DFT results

HSE06@PBE gives the In2AlP2As (11-20) surface (P3m1, no. 156) (slab thickness = 4.2 Å) a calculated smallest direct gap of 2.687 eV.